Calculated properties

## the reaction MoOCl3* → MoOCl2* + Cl* on Mo(110) precovered with 10.7 H per nm², 1.12 nm² cell
r2SCAN+rVV10//rev-vdW-DF2 results
remark: the same calculation in rev-vdW-DF2 missed its lab check on clean surfaces' barriers; the barrier may be too low, as DFT didn't follow the whole path
apparent activation barrier, referenced to the gas-phase reactant: -4.40 eV
change in apparent activation energy relative to the clean surface, both measured from the gas phase: 1.17 eV

## CH3CH2OH* dissociation to CH3CHOH* + H* on O/Ru(0001) with 9.8 O atoms/nm², supercell area of 1.02 nm²
r2SCAN+rVV10//rev-vdW-DF2 results
remark: the same calculation in rev-vdW-DF2 missed its lab check on clean surfaces' barriers; the barrier may be too high, as the path starts above the reactants' lowest state; any barrier to entering the layer is left out
apparent activation barrier, referenced to the gas-phase reactant: -0.15 eV